Computed values

With r²SCAN, we obtain for Ti₂ON in P4/mmm, No. 123 a hydrostatic bulk modulus of 221 GPa.
Calculations on TiVMn₂ in Fm-3m, No. 225 with r²SCAN yield a hydrostatic bulk modulus of 63.8 GPa.
With r2SCAN+rVV10, we obtain for Ag₂CuTeSe₄ in I-4, No. 82 a hydrostatic bulk modulus of 55.9 GPa and a universal anisotropy index of 1.0.